We ran r2SCAN on Zr2Ni2Cu2GaAl [P-4m2] and found that its colour CIELAB (L*) is 71, its colour CIELAB (a*) is 6, its colour CIELAB (b*) is -3 and its colour CIELAB (C*) is 7.

We ran r2SCAN on Cu4AgZn2 [Immm] and found that its colour CIELAB (L*) is 87, its colour CIELAB (a*) is 3, its colour CIELAB (b*) is 12 and its colour CIELAB (C*) is 12.

When Zr4Ge3Si [Pm] is calculated with r2SCAN, the colour CIELAB (L*) is 74, the colour CIELAB (a*) is 2, the colour CIELAB (b*) is 3 and the colour CIELAB (C*) is 4.

We ran r2SCAN on Ba3Rh7In2 [R-3m] and found that its colour CIELAB (L*) is 80, its colour CIELAB (a*) is 0.00, its colour CIELAB (b*) is 5 and its colour CIELAB (C*) is 5.

We ran r2SCAN on PaSi2 [P6/mmm] and found that its colour CIELAB (L*) is 74, its colour CIELAB (a*) is 2, its colour CIELAB (b*) is 1 and its colour CIELAB (C*) is 3.

When HfZnGe [P4/nmm] is calculated with r2SCAN, the colour CIELAB (L*) is 76, the colour CIELAB (a*) is 0.00, the colour CIELAB (b*) is -5 and the colour CIELAB (C*) is 5.

When BaAg6Sb2 [P4/mmm] is calculated with r2SCAN, the colour CIELAB (L*) is 74, the colour CIELAB (a*) is -3, the colour CIELAB (b*) is -2 and the colour CIELAB (C*) is 3.

When La2IrCu [P4/mmm] is calculated with r2SCAN, the colour CIELAB (L*) is 79, the colour CIELAB (a*) is -5, the colour CIELAB (b*) is 2 and the colour CIELAB (C*) is 6.

We ran r2SCAN on YCuGa [C2/m] and found that its colour CIELAB (L*) is 76, its colour CIELAB (a*) is 0.00, its colour CIELAB (b*) is 11 and its colour CIELAB (C*) is 11.

We ran r2SCAN on Hf3AlO [Cmcm] and found that its colour CIELAB (L*) is 75, its colour CIELAB (a*) is -1, its colour CIELAB (b*) is 2 and its colour CIELAB (C*) is 2.

We ran r2SCAN on AgPdS4 [P2/c] and found that its colour CIELAB (L*) is 63, its colour CIELAB (a*) is -4, its colour CIELAB (b*) is 7 and its colour CIELAB (C*) is 8.

We ran r2SCAN on Ta2NiZn3 [P63/mmc] and found that its colour CIELAB (L*) is 77, its colour CIELAB (a*) is 2, its colour CIELAB (b*) is 2 and its colour CIELAB (C*) is 2.